## Ba$_{5}$NiO$_{2}$ [P2$_{1}$/m]
r2SCAN meta-GGA results
site magnetic moment (max.): 0.38 μB
μ_0M_s: 0.00 T
abs((N_↑ − N_↓)/(N_↑ + N_↓)) at E$_{F}$: 0.00 %
energy advantage of parallel spin alignment over the best alternative arrangement: -112 meV per magnetic atom

## CaVSiO$_{5}$ [P2$_{1}$/c]
r2SCAN meta-GGA results
site magnetic moment (max.): 0.73 μB
μ_0M_s: 0.00 T
energy advantage of parallel spin alignment over the best alternative arrangement: -1 meV per magnetic atom

## Lu2RuO6 [P212121]
r2SCAN meta-GGA results
site magnetic moment (max.): 1.05 μB
μ_0M_s: 0.21 T
energy advantage of parallel spin alignment over the best alternative arrangement: 4 meV per magnetic atom

## Ba$_{3}$Ta$_{4}$TcO$_{15}$ [P4/mbm]
HSE06 hybrid DFT results
remark: the magnetic order is undecided
site magnetic moment (max.): 1.69 μB
μ_0M_s: 0.00 T
energy advantage of parallel spin alignment over the best alternative arrangement: 0.0 meV per magnetic atom

## Fe$_{5}$Al$_{6}$ [Immm]
r2SCAN meta-GGA results
site magnetic moment (max.): 2.47 μB
μ_0M_s: 0.00 T
abs((N_↑ − N_↓)/(N_↑ + N_↓)) at E$_{F}$: 0.00 %
energy advantage of parallel spin alignment over the best alternative arrangement: -17 meV per magnetic atom

## Ti$_{3}$CrFe$_{2}$N [Fd$\bar{3}$m]
r2SCAN meta-GGA results
site magnetic moment (max.): 2.08 μB
μ_0M_s: 0.02 T
abs((N_↑ − N_↓)/(N_↑ + N_↓)) at E$_{F}$: 11 %
energy advantage of parallel spin alignment over the best alternative arrangement: -8 meV per magnetic atom

## Cu$_{2}$WTcO$_{6}$ [R$\bar{3}$]
r2SCAN+U results
site magnetic moment (max.): 1.56 μB
μ_0M_s: 0.00 T
energy advantage of parallel spin alignment over the best alternative arrangement: -62.6 meV per magnetic atom

## CaCu3HfTc3O12 [P21/m, no. 11]
r2SCAN+U results
site magnetic moment (max.): 1.61 μB
μ_0M_s: 0.16 T

## Zr3NbFe8 [P-4m2]
r2SCAN+rVV10 results
site magnetic moment (max.): 2.49 μB
μ_0M_s: 0.99 T
abs((N_↑ − N_↓)/(N_↑ + N_↓)) at E$_{F}$: 15 %
energy advantage of parallel spin alignment over the best alternative arrangement: 114 meV per magnetic atom

## CrSn$_{3}$P$_{4}$ [P$\bar{1}$]
r2SCAN+rVV10 results
remark: the magnetic order is undecided
site magnetic moment (max.): 2.38 μB
μ_0M_s: 0.00 T
abs((N_↑ − N_↓)/(N_↑ + N_↓)) at E$_{F}$: 0.00 %
energy advantage of parallel spin alignment over the best alternative arrangement: -46 meV per magnetic atom

## Mn22GaB6 [Fm-3m]
r2SCAN meta-GGA results
remark: the magnetic order is undecided
site magnetic moment (max.): 3.55 μB
μ_0M_s: 0.12 T
abs((N_↑ − N_↓)/(N_↑ + N_↓)) at E$_{F}$: 29 %

## LiNiSiO4 [Pnma]
r2SCAN+U results
remark: the magnetic order is undecided
site magnetic moment (max.): 1.20 μB
μ_0M_s: 0.18 T
abs((N_↑ − N_↓)/(N_↑ + N_↓)) at E$_{F}$: 100 %